Simulation summary

Calculations on CaGaAsO in P6_3mc ([0001]–[1-100] shear strain: +2.25%) with hybrid DFT (HSE06) (remark: doubtful) yield an electron effective mass of 0.28 mₑ.
With PBEsol+D3(BJ), we obtain for C6H6N2O2 in Pna2_1 an electron effective mass of 3.14 mₑ.
Calculations on NbOBr2I in C2 with DFT (LDA) (remark: doubtful) yield an electron effective mass of 3.41 mₑ.
With BEEF-vdW, we obtain for ordered Cd0.6Zn0.4S0.4Te0.6 in Imm2 an electron effective mass of 0.07 mₑ.
With mBEEF, we obtain for copper metasilicate (CuSiO3) in Pmma (biaxially strained by -1.6% in the (001) plane) (remark: not the ground state; doubtful) an electron effective mass of 2.40 mₑ.
Calculations on BiSbOTe2 in Cmc2_1 with EV93 yield an electron effective mass of 0.18 mₑ.
Calculations on ruthenium tetraphosphide (RuP4) in C222_1 with r²SCAN+rVV10 yield an electron effective mass of 0.33 mₑ.
With DFT-PBEsol, we obtain for tetragonal zinc phosphide (remark: doubtful: the gap is so narrow that the bands may be inverted) an electron effective mass of 0.15 mₑ.
Calculations on ordered CaI1.5Br0.5 in P-3m1 with DFT (LDA) yield an electron effective mass of 0.36 mₑ.
Calculations on CdZn4Se5 in I-4m2 (on the lattice of PbZn4Se5) with MS2 yield an electron effective mass of 0.10 mₑ.
Calculations on YLuAl2O6 (yttrium lutetium aluminum oxide) in P4/mmm with DFT-PBEsol yield an electron effective mass of 0.44 mₑ.
With DFT (r2SCAN), we obtain for ordered Cs0.5K2.5P in P3m1 an electron effective mass of 0.19 mₑ.
With SOGGA11, we obtain for C6H14As4O4Te2 in P-1 an electron effective mass of 1.21 mₑ.
Calculations on MgAlInS2Te2 in C2 with DFT (LDA) yield an electron effective mass of 0.22 mₑ.
Calculations on B1 beryllium oxide with DFT (LDA) yield an electron effective mass of 0.44 mₑ.
Calculations on C3H9ISn in P2_1/m with vdW-DF-cx (remark: doubtful) yield an electron effective mass of 0.82 mₑ.